DFT results

compound & symmetry & system & theory & remark & result \\
\hline
CdHg5S2Te4 & P3m1 & P substituting for Te (site 3 of 4), 1 in 12 & vdW-DF2 & - & substitutional energy 0.95 eV \\
AgCRuY2 & P4/mmm & Ag-site Cd (Cd(Ag)), 1 out of 6 & PET-MAD-S 1.6 (machine-learned potential) & - & substitutional energy -0.40 eV \\
MoN2W2Zr(110) slab & P4mm & film 8.5 angstroms in thickness & DFT-PBEsol & - & work function 3.98 eV \\
Ga2GeTe4 & I-4 & - & DFT-HSE06 & - & E_form -0.23 eV atom⁻¹ \\
Ag2FePd9 & P4/mmm & Ag-site Au (Au(Ag)), 1 out of 4 & mBEEF & - & density of electronic states g(E) within roughly 0.4 eV on either side of the Fermi level 0.804 states/eV per atom; DOS spin polarization near EF -30.14 %; net spin magnetic moment per cell 12.02 μ_B; max. atomic spin moment ms 3.551 μ_B \\
zinc-blende beryllium selenide & - & Be-site Te (Te(Be)), 1 out of 27 & PET-OMat-S (machine-learned potential) & - & substitutional energy 5.06 eV \\
CuPrSb2 & P4/nmm & - & PBEsol+SOC & - & density of electronic states g(E) within roughly 0.2 eV on either side of the Fermi level 2.130 states/eV per atom; max. atomic spin moment ms 1.860 μ_B; maximum on-site orbital magnetic moment (absolute value) 2.008 μ_B \\
IrTi3Zr2 & R-3m & Zr-site Hf (Hf(Zr)), 1 out of 8 & DFT-r2SCAN & - & substitutional energy 0.07 eV \\
MnNi2Al4 & R-3m & neutral Ni vacancy, 28-atom cell & DFT-HSE06 & - & density of electronic states g(E) within roughly 0.4 eV on either side of the Fermi level 0.255 states/eV per atom; DOS spin polarization near EF 11.02 %; net spin magnetic moment per cell 14.66 μ_B; max. atomic spin moment ms 3.863 μ_B \\
Ga4ScV2 & I4/mmm & neutral Ga monovacancy (v(Ga)), vs. pure elements, 28 atoms/cell & DFT-HSE06 & doubtful: it includes the strain energy of another functional's geometry & ΔEf 2.62 eV \\
Cd4Mg2S3Se3 & P3m1 & neutral Se monovacancy (V(Se)) (next to 1 Cd and 3 Mg), vs. pure elements, 48 atoms/cell & optB86b-vdW & doubtful: it includes the strain energy of another functional's geometry & ΔEf 3.27 eV \\
Ag2BiF8 & C2/m & - & r²SCAN+D3(BJ) & - & calculated bandgap 0.00 eV \\
Hf2N8TaZr5 & P1 & N-site C (C(N)) (site 8 of 8), 1 out of 16 & DFT-r2SCAN & - & density of electronic states g(E) within roughly 0.4 eV on either side of the Fermi level 0.260 states/eV per atom \\
Hf3ScZr2 & P-62m & neutral Zr monovacancy (V(Zr)), 48-atom supercell & DFT-PBEsol & - & density of electronic states g(E) within roughly 0.4 eV on either side of the Fermi level 0.962 states/eV per atom \\
ordered In0.25Ga0.75P0.25As0.75 & Pmm2 & neutral P monovacancy (V(P)), 32-atom supercell & DFT-r2SCAN & - & mean outward displacement of first-shell atoms from the defect site -0.235 Å; largest atomic shift in the host crystal 0.495 Å \\
Sr2BiSbO4BrCl & Pm & - & MACE-MPA-0 (machine-learned potential) & - & GH 16.79 GPa; isotropic Young's modulus in the Voigt–Reuss–Hill (VRH) scheme 43.45 GPa; Γ-point frequency of the computational cell's topmost phonon branch 592.5 cm-1; excess enthalpy over a mechanical mixture of Pm Sr2Sb2O4BrCl and Pm Sr2Bi2O4BrCl -2.138 meV per atom; VRH Poisson's ratio 0.294; speed of sound (longitudinal, polycrystalline) 3.390 km s⁻¹ \\
NNbO2Sr(100) slab & I4cm & film 5.5 angstroms in thickness & DFT-r2SCAN & - & electron affinity χ 1.80 eV \\
Sr2SnO4 (strontium orthostannate) & P4_2/ncm & Sr-site Na (Na(Sr)), 1 out of 8 & DFT-PBEsol & - & net spin magnetic moment per cell 1 μ_B; max. atomic spin moment ms 0.154 μ_B \\
Rh4PtAl5 & P4/mmm & neutral Al vacancy (site 2 of 3), 40-atom cell & BLYP & - & density of electronic states g(E) within roughly 0.4 eV on either side of the Fermi level 0.311 states/eV per atom \\
YGe2NbO6 & Amm2 & (010) surface, 12.4 Å film & HISS & - & E_vac − E_VBM 7.11 eV \\
Y2Sc2BBr5 & C2/m & neutral Y-on-Sc antisite, 30-atom cell & DFT-r2SCAN & - & largest atomic shift in the host crystal 0.133 Å \\
hexagonal lanthanum bromide(0001) slab & - & film 11.1 angstroms in thickness & DFT-PBEsol & - & specific surface energy 0.34 J m⁻² \\
N4Ti2VZr & F222 & neutral Ti-on-vanadium antisite defect (Ti(V)), 32-atom supercell & DFT-PBEsol & - & mean outward displacement of first-shell atoms from the defect site -0.006 Å; largest atomic shift in the host crystal 0.102 Å \\
AsCd6S2Se5Zn2 & P3m1 & dopants on mutually distant sites & PBEsol0 & doubtful: the moment doesn't fit the electron count, so bands are partly filled on this k-mesh & calculated largest energy gap near the Fermi level 0.657 eV; calculated E_LUMO − E_HOMO 0.000 eV; net spin magnetic moment per cell 1 μ_B; max. atomic spin moment ms 0.291 μ_B \\